G0W0@r2SCAN run on MgNa2SiSe4 [I-42m, #121] finished: smallest direct energy gap from single-shot GW with r²SCAN orbitals and eigenvalues = 4.01 eV, r2SCAN-based G0W0 direct–fundamental gap difference = 0.06 eV
a learned potential, quasi-harmonic to first order, on a structure that the potential relaxed and DFT didn't run on potassium lanthanum sulfide (KLaS2) [Fd-3m, #227] finished: thermal expansion coefficient along the c axis at 300 K from a machine-learned potential = 13.1 ×10⁻⁶ K⁻¹
r2SCAN run on Cu5Yb [P6/mmm, #191] finished: electron-phonon resistivity at 300 K = 7.2 μΩ cm
at 0 K, r2SCAN run on AlCs2H5 [I4mm, #107] finished: largest clamped electro-optic coefficient = 3.36 pm/V, largest n³r at constant strain = 16.7 pm/V, n³r^S/ε in the optimum orientation (ε ∥ applied field) = 2.39 pm/V